DFT-PBEsol gives BaLaTi2N5 (space group P4/mmm, tetragonal) (uniaxially strained by +1.5% along [001]) a reflectance at 589 nm of 28.61 %, a refractive index at 589 nm of 2.933, an extinction coefficient at 589 nm of 0.982, a refractive index at 193 nm of 2.040 and an extinction coefficient at 193 nm of 1.228.
DFT (LDA) gives Pt5Cu (space group Cmmm) (on the lattice of Pt5Au) a reflectance at 589 nm of 73.74 %, a refractive index at 589 nm of 1.974, an extinction coefficient at 589 nm of 4.607, a refractive index at 193 nm of 1.774 and an extinction coefficient at 193 nm of 1.535.
DFT-r2SCAN gives Lu2Ge2O5 (space group P-3m1, trigonal) (constrained to the Sc2Ge2O5 lattice) a reflectance at 589 nm of 22.00 %, a refractive index at 589 nm of 2.717, an extinction coefficient at 589 nm of 0.344, a refractive index at 193 nm of 1.926 and an extinction coefficient at 193 nm of 1.575.
DFT-PBEsol predicts that HfGaB4 (space group Immm, orthorhombic) has a reflectance at 589 nm of 54.52 %, a refractive index at 589 nm of 3.149, an extinction coefficient at 589 nm of 3.238, a refractive index at 193 nm of 1.685 and an extinction coefficient at 193 nm of 2.174.
DFT-PBEsol predicts that SrMg2Ni (space group Cmcm, orthorhombic) has a reflectance at 589 nm of 62.05 %, a refractive index at 589 nm of 2.092, an extinction coefficient at 589 nm of 3.534, a refractive index at 193 nm of 0.768 and an extinction coefficient at 193 nm of 1.229.
DFT-PBEsol predicts that ScNiAl2 (space group Cmcm) has a reflectance at 589 nm of 56.60 %, a refractive index at 589 nm of 2.865, an extinction coefficient at 589 nm of 3.386, a refractive index at 193 nm of 1.210 and an extinction coefficient at 193 nm of 2.417.
rMGGAC predicts that Ta2WO8 (space group Cm, monoclinic) has a reflectance at 589 nm of 14.43 %, a refractive index at 589 nm of 2.224, an extinction coefficient at 589 nm of 0.021, a refractive index at 193 nm of 1.972 and an extinction coefficient at 193 nm of 1.282.
DFT-HSE06 gives Sr4Hf4O11 (space group Amm2, orthorhombic) (constrained to the Sr4Ti4O11 lattice) a reflectance at 589 nm of 19.34 %, a refractive index at 589 nm of 2.506, an extinction coefficient at 589 nm of 0.366, a refractive index at 193 nm of 2.517 and an extinction coefficient at 193 nm of 0.388.